Computed values

- BaGaSi [No. 187]: HSE12 atomic volume 26.7 Å3/atom